Simulation summary

amorphous SiO2 surface model (OH coverage = 4.1 nm⁻²), band of the symmetric N-C stretch of CH3 bonded to N (mixed with the rock of CH3 bonded to N; one mode per cell) at the reacting site after the step O-H* + O-Hf(C5H5)(NMe2)2* → (O)2Hf(C5H5)(NMe2)* + HNMe2 (earlier: HfCp(NMe2)3 binds at O-H and loses NMe2 as HNMe2), 1.5 nm² cell by r²SCAN+rVV10 (remark: one small patch, and a learned potential made the glass; the product may have lower forms) => average length of the stretching bonds 1.467 Å, axial component of the bond's Cartesian interatomic force constant 18.2 eV/Å², fraction of the band's vibrational character from the assigned motion 46 %